First-principles data

1. beta1-ThK₂F₆: PBE0 net spin moment 0.00 μB/atom